compound & space group & functional & resistivity times mean free path along worst axis [×10⁻¹⁶ Ω m²] \\
\hline
orthorhombic intermetallic Y₂AgIn₂ & Amm2 & r²SCAN & 18.4 \\